Simulation summary

With HSE06@PBE, we obtain for orthorhombic SnSi2O6 (space group C222) (-1.2% strain applied along the [010] axis) a calculated band-gap energy of 5.2 eV. With PBE, we obtain for Ta3MoS6 (space group R3) (remark: doubtful: the average over energy may be far from the value at the Fermi level itself, and can even change the other way) a density of states N(E) averaged over approximately EF ± 0.2 eV of 0.557 states/eV per atom. With PBEsol, we obtain for trigonal Cd2OS (space group P3m1) (biaxial ε∥ = +3.6%, (0001) plane) an out-of-plane strain ε⊥ for the (0001) orientation of -3.832 %. Calculations on hexagonal In6Ni4Rb (space group P-6m2) (with the lattice vectors of RbAu4In6) with r2SCAN yield a density of states N(E) averaged over approximately EF ± 0.4 eV of 0.654 states/eV per atom. With EAM (force field), we obtain for orthorhombic NiAg2Al (space group Pmm2) (at a pressure of 12 GPa) an average volume per atom of 14 Å^3/atom. Calculations on Hf3Zr2N5 (space group R-3m) (at 12 GPa) with r2SCAN yield a density of states N(E) averaged over approximately EF ± 0.2 eV of 0.305 states/eV per atom. Calculations on glaserite K1.5Na0.5SO4 (at a pressure of 7.5 GPa) with PBEsol yield a wavenumber of the lowest-lying optical phonon at the Brillouin zone centre (negative if imaginary) of 69.00 cm-1, an ε∞ (isotropic average) of 2.539, a direction-averaged n(0) of 1.593 and an extraordinary minus ordinary refractive index of 0.023. Experiment gives K1.5Na0.5SO4 (glaserite, P-3m1) at ambient pressure a refractive index of 1.493 (at 589 nm, in the basal plane) and a size of the birefringence of 0.006. With LDA, we obtain for Sr2PbNbO6 (space group Fm-3m) a heat of formation of -2.6 eV per atom. With MS2, we obtain for a sheet of SnSSe an electron effective mass of 0.35 m₀. Calculations on rutile SnO2 (space group P42/mnm) (+0.75% shear strain between [100] and [001]) with PBE+SOC yield a wavenumber of the lowest-lying optical phonon at the Brillouin zone centre (negative if imaginary) of 109.4 cm-1. Calculations on trigonal Cd3S2Se (space group P3m1) with PBEsol yield a heat of formation of -0.6 eV per atom. Calculations on Nb3WO8 (space group C2/m) with LDA (remark: doubtful: it includes the strain energy of another functional's geometry) yield a heat of formation of -2.7 eV per atom. With PBEsol, we obtain for rhombohedral InNaO2 (space group R-3m) (remark: doubtful) a direction-averaged hole mass mh (harmonic mean) of 1.474 m₀. With GFN1-xTB (tight binding), we obtain for hexagonal MoZrS4 (space group P-6m2) (-1.6% strain applied along the [0001] axis) (remark: doubtful: it relaxed to a cell whose proportions differ from the given one's by over 8%) an average volume per atom of 19 Å^3/atom. Calculations on trigonal MoW2O9 (space group P-3m1) (+1.6% strain applied along the [0001] axis) with PBEsol yield an a of 5.346 Å, a lattice parameter c of 6.690 Å, a crystallographic density Dx of 6.094 g/cm^3, a mean NN distance of 1.902 Å, a shortest W nearest-neighbour distance of 1.907 Å and a longest center-to-vertex distance in the W coordination polyhedron of 1.907 Å. Calculations on tetragonal TaHfO4 (space group P-4m2) with PBE yield a heat of formation of -2.9 eV per atom.